Simulation summary

Q: What does SevenNet-0 (machine-learned potential) give for tetragonal Y₂La₂Ge₂O (space group I4/mmm, No. 139)?
A: The softest optical mode frequency at q = 0 (negative if unstable) is -65.90 cm⁻¹.

Task: estimate the rVV10 result for triclinic C₁₆H₁₁BrO (space group P1, No. 1).
Answer: softest optical mode frequency at q = 0 (negative if unstable) 37.87 cm⁻¹